First-principles data

r2SCAN meta-GGA run on Co3Pt (Imm2, No. 44) finished: elastic tensor component C11 = 357 GPa, elastic tensor component C12 = 146 GPa, elastic tensor component C13 = 194 GPa, elastic tensor component C22 = 416 GPa, elastic tensor component C23 = 123 GPa, elastic tensor component C33 = 368 GPa
r2SCAN+rVV10 shifted to the HSE06 gap run on C3H6N4O5 (P21/c, No. 14) finished: n(589 nm) at 37° from c = 1.67, index of refraction for b-polarized light (589 nm) = 1.71, refractive index at 589 nm in a direction 13° from the a axis = 1.77